SevenNet-0 (machine-learned potential) gives YNb2O6 in C2/m (remark: without LO-TO splitting) a top optical phonon of 662 cm-1.

LDA gives yttrium incorporated on the magnesium sublattice in wurtzite MgTe (1 in 24) (remark: doubtful: it includes the strain energy of another functional's geometry) a substitution energy of 0.80 eV.

r²SCAN+D3(BJ) predicts that In7GeN6As2 in Pmm2 (far pair) (remark: doubtful) has an interaction energy of the pair (negative for attraction) of 0.242 eV.

N12 predicts that damiaoite (PtIn2) has a density of states within about 0.4 eV of the Fermi level of 0.384 states/eV per atom.

LDA gives a (10-11) slab of rhombohedral Co2Al3 in R-3m (4.7 Å film) a computed band gap of 0.00 eV.

LDA gives a (0001) slab of rhombohedral Ta2Nb5 in R-3m (19.9 Å film) a density of states within about 0.2 eV of the Fermi level of 1.315 states/eV per atom.

BEEF-vdW gives arsenic incorporated on the selenium sublattice (site 6 of 6) in triclinic InGa3TeSe3 in P1 (1 in 12) (remark: doubtful: the moment doesn't fit the electron count, so bands are partly filled on this k-mesh) a net spin moment of the cell of 0.552 μB and a largest spin moment on one atom of 0.045 μB.

PBEsol gives half-Heusler TiRhSb in F-43m a bulk modulus of 157 GPa.

HSEsol predicts that a thin (110)-oriented layer of Mg2AuAg (about 9 Å thick, with Pd for the outermost Ag) has a computed band gap of 0.00 eV.

HSE06 gives the (001) surface of Ca2LaSbO6 in P21/c (12.3 Å film) (remark: doubtful: the cells may differ in a second way, such as a distortion that only some of them made, so their differences needn't come from the stated change) a computed smallest direct gap of 4.071 eV.

HSE06 predicts that a (110) slab of monoclinic RbAuSeS2 in C2/c (10.9 Å film) has a computed smallest direct gap of 2.722 eV.

r2SCAN gives nickel incorporated on the vanadium sublattice in A15 V3Pd (1 in 24) a density of states within about 0.4 eV of the Fermi level of 1.204 states/eV per atom.